First-principles data

r2SCAN meta-GGA gives the Sc16Al47Si(100) surface (I4/mmm, no. 139) a surface energy γ of 1.52 J/m2.
r2SCAN meta-GGA predicts that the Nd5Si3C(10-11) surface (P6_3/mcm, no. 193) (remark: perhaps lowered by a distortion) has a surface energy γ of 0.94 J/m2.
r2SCAN meta-GGA predicts that the Mn15Ni16Ag(110) surface (Fm-3m, no. 225) has a surface energy γ of 2.04 J/m2.
GGA-PBEsol gives the BaOsGa3(110) surface (Pm-3m, no. 221) a surface energy γ of 1.27 J/m2.
r2SCAN+rVV10 predicts that the (101) surface of ZnIn2GeN4 (I-42m) has a surface energy γ of 2.16 J/m2.
r2SCAN meta-GGA predicts that the (110) surface of CaGa4 (I4/mmm) has a surface energy γ of 0.67 J/m2.
r2SCAN meta-GGA gives the Sr2TmBiO6(010) surface (P2_1/c, no. 14) a surface energy γ of 1.29 J/m2.
r2SCAN+rVV10 gives the In2SbAs(110) surface (P-4m2, no. 115) a surface energy γ of 0.71 J/m2.